Simulation summary

corundum-type In₂O₃ (R3̄c, #167) was studied in SevenNet-0 (machine-learned potential), where its structural energy difference relative to the Ia3̄ form equals 28.49 meV atom⁻¹.